Computed values

A15 Mo3Ir, Pb substitutional on Ir, 1 in 8 by DFT (PBEsol) => density of states within about 0.4 eV of the Fermi level 1.011 states/eV per atom
intermetallic TiNbRu2 in P4/mmm, Ta substitutional on Nb, 1 in 8 by r2SCAN meta-GGA (remark: doubtful: the cells may differ in a second way, such as a distortion that only some of them made, so their differences needn't come from the stated change) => density of states within about 0.4 eV of the Fermi level 0.709 states/eV per atom
Hf2CSb in P63/mmc, neutral Hf vacancy, 32-atom cell by MS0 => density of states within about 0.4 eV of the Fermi level 0.427 states/eV per atom
intermetallic Cu3Ni3Sn2 in Pm by DFT (PBEsol) => density of states within about 0.4 eV of the Fermi level 0.507 states/eV per atom, energy of mixing from Cu3Sn and Ni3Sn in the Pmmn structure 1.961 meV/atom
discandium carbide in P-3m1, Lu substitutional on Sc, 1 in 18 by r2SCAN+SOC => density of states within about 0.4 eV of the Fermi level 0.730 states/eV per atom
CrB-type tantalum monoboride, Ti substitutional on Ta, 1 in 14 by r2SCAN+SOC => density of states within about 0.4 eV of the Fermi level 0.173 states/eV per atom
OsSi in Pm-3m by vdW-DF3-opt2 => density of states within about 0.4 eV of the Fermi level 0.166 states/eV per atom
strontium aluminum silicide SrAlSi2 in P-3m1, neutral vacant Sr site, 32-atom cell by r2SCAN meta-GGA => density of states within about 0.4 eV of the Fermi level 0.221 states/eV per atom
intermetallic WMnPd14 in P4/mmm, neutral vacant Pd site (site 2 of 5), 32-atom cell by r2SCAN meta-GGA => density of states within about 0.4 eV of the Fermi level 1.006 states/eV per atom, spin polarisation near the Fermi level -4.60 %, net spin moment of the cell 9.459 μB, largest spin moment on one atom 4.241 μB
NiAl3 in Pnma, Si substituting for Ni, 1 in 8 by r2SCAN meta-GGA => density of states within about 0.4 eV of the Fermi level 0.251 states/eV per atom
Au5AgGa2 in I4/mcm, neutral Ga vacancy, 32-atom cell by DFT (PBEsol) => density of states within about 0.4 eV of the Fermi level 0.261 states/eV per atom
hafnium selenide Hf3Se in Cmcm, Zr substitutional on Hf (15-fold site), 1 in 18 by HSE06 hybrid DFT => density of states within about 0.4 eV of the Fermi level 0.450 states/eV per atom